PBEsol with a finer k-mesh on r2SCAN+rVV10 geometries run on wurtzite Al0.67Sc0.33N(0001) film sandwiched between Ti-terminated TiN(111) electrodes under short-circuit conditions, 8 cation planes thick, ordered alloy with zigzag chains of the rarer cation, rock-salt TiN strained to fit the film, single domain, with 1/3 F added for each outermost cation at its top interface, at the bottom electrode (remark: the same calculation in r2SCAN+rVV10 missed its lab check; the electrode is strained by up to 5.6%; an interface reacted; a band edge is near the Fermi level in r2SCAN+rVV10, so carriers may spill into the film; includes any change in the interface's bonding) finished: change in the electron barrier on polarization switching (pointing away from the electrode minus toward it) = -1.12 eV
LDA on r2SCAN+rVV10 geometries run on zero-bias junction of FE Hf0.5Zr0.5O2(001) (Pca2_1) with O-terminated IrO2(100) on both sides, 8 cation planes thick, ordered alloy, rutile IrO2 strained to fit the film, abrupt single-domain model, polarization counted from cubic fluorite, with 1/2 O removed and 1/2 F added for each outermost cation at its top interface, at the top electrode (remark: the same calculation in r2SCAN+rVV10 missed its lab check; an electrode reconstructed; includes any change in the interface's bonding) finished: change in the electron barrier on polarization switching (pointing away from the electrode minus toward it) = 0.81 eV
PBEsol on r2SCAN+rVV10 geometries run on a shorted capacitor of polar (Pca21) HfO2 (001) between N-ended HfN(111) electrodes, 8 cation planes thick, rock-salt HfN strained to fit the film, abrupt single-domain model, polarization counted from cubic fluorite (remark: the same calculation in r2SCAN+rVV10 missed its lab check; the electrode is strained by up to 5.8%; an electrode reconstructed; includes any change in the interface's bonding) finished: change in the electron barrier on polarization switching (pointing away from the electrode minus toward it) = -0.31 eV
PBEsol on r2SCAN+rVV10 geometries run on capacitor stack at 0 V (film: wurtzite AlN (0001), both electrodes: Ru (0001)), 8 cation planes thick, hcp Ru strained to fit the film, abrupt single-domain model, with 2/3 N added for each outermost cation at its top interface, at the bottom electrode (remark: the same calculation in r2SCAN+rVV10 missed its lab check; includes any change in the interface's bonding) finished: change in the electron barrier on polarization switching (pointing away from the electrode minus toward it) = -0.07 eV
PBEsol on r2SCAN+rVV10 geometries run on polar Pca2_1 Hf0.5Zr0.5O2(111) slab between the (0001) faces of two ruthenium electrodes shorted together, 6 cation planes thick, ordered alloy, hcp Ru strained to fit the film, abrupt single-domain model, polarization counted from cubic fluorite, with Al in place of the metal of the electrode's first plane at its top interface, at the bottom electrode (remark: the same calculation in r2SCAN+rVV10 missed its lab check; includes any change in the interface's bonding) finished: change in the electron barrier on polarization switching (pointing away from the electrode minus toward it) = -0.27 eV
TASK on r2SCAN+rVV10 geometries run on a shorted capacitor of polar (Pca21) Hf0.5Zr0.5O2 (001) between Mo(110) electrodes, 8 cation planes thick, ordered alloy, bcc Mo strained to fit the film, abrupt single-domain model, polarization counted from cubic fluorite, with 1/2 N added for each outermost cation at its top interface, at the top electrode (remark: the same calculation in r2SCAN+rVV10 missed its lab check; includes any change in the interface's bonding) finished: change in the electron barrier on polarization switching (pointing away from the electrode minus toward it) = -0.26 eV
spin-polarized r2SCAN+rVV10 on geometries relaxed without spin run on zero-bias junction of FE HfO2(001) (Pca2_1) with Ti-terminated TiN(111) on both sides, 8 cation planes thick, rock-salt TiN strained to fit the film, abrupt single-domain model, polarization counted from cubic fluorite, with 1/2 O removed for each outermost cation at its top interface, at the bottom electrode (remark: the same calculation in r2SCAN+rVV10 missed its lab check; electrons in the film probably pin an interface's barrier; includes any change in the interface's bonding) finished: change in the electron barrier on polarization switching (pointing away from the electrode minus toward it) = -0.27 eV
PBEsol on r2SCAN+rVV10 geometries run on polar Pca2_1 ZrO2(001) slab between the (110) faces of two molybdenum electrodes shorted together, 8 cation planes thick, bcc Mo strained to fit the film, abrupt single-domain model, polarization counted from cubic fluorite, with 1 O added for each outermost cation at its top interface, at the bottom electrode (remark: the same calculation in r2SCAN+rVV10 missed its lab check; includes any change in the interface's bonding) finished: change in the electron barrier on polarization switching (pointing away from the electrode minus toward it) = 0.00 eV
spin-polarized r2SCAN+rVV10 on geometries relaxed without spin run on a shorted capacitor of polar (Pca21) Hf0.5Zr0.5O2 (001) between RuAl(110) electrodes, 8 cation planes thick, ordered alloy, CsCl-type RuAl strained to fit the film, abrupt single-domain model, polarization counted from cubic fluorite, with 1/2 O added and 1/2 H added for each outermost cation at its top interface, at the bottom electrode (remark: the same calculation in r2SCAN+rVV10 missed its lab check; includes any change in the interface's bonding) finished: change in the electron barrier on polarization switching (pointing away from the electrode minus toward it) = -0.09 eV
LDA on r2SCAN+rVV10 geometries run on polar Pca2_1 Hf0.5Zr0.5O2(001) slab between the (110) faces of two tungsten electrodes shorted together, 8 cation planes thick, ordered alloy, bcc W strained to fit the film, single domain, polarization counted from cubic fluorite, with Ge in place of all the outermost cations at its top interface, at the bottom electrode (remark: the same calculation in r2SCAN+rVV10 missed its lab check; an interface reacted; includes any change in the interface's bonding) finished: change in the electron barrier on polarization switching (pointing away from the electrode minus toward it) = -0.51 eV
PBEsol with a finer k-mesh on r2SCAN+rVV10 geometries run on zero-bias junction of FE Hf0.5Zr0.5O2(001) (Pca2_1) with Ti-terminated TiN(111) on both sides, 8 cation planes thick, ordered alloy, rock-salt TiN strained to fit the film, abrupt single-domain model, polarization counted from cubic fluorite, with 1/2 O removed and 1/2 F added for each outermost cation at its top interface, at the bottom electrode (remark: the same calculation in r2SCAN+rVV10 missed its lab check; includes any change in the interface's bonding) finished: change in the electron barrier on polarization switching (pointing away from the electrode minus toward it) = 0.42 eV
PBEsol with a finer k-mesh on r2SCAN+rVV10 geometries run on zero-bias junction of FE Hf0.5Zr0.5O2(001) (Pca2_1) with Ta-terminated TaN(111) on both sides, 8 cation planes thick, ordered alloy, rock-salt TaN strained to fit the film, abrupt single-domain model, polarization counted from cubic fluorite, with 1/2 N added for each outermost cation at its top interface, at the top electrode (remark: the same calculation in r2SCAN+rVV10 missed its lab check; an electrode reconstructed; includes any change in the interface's bonding) finished: change in the electron barrier on polarization switching (pointing away from the electrode minus toward it) = 0.11 eV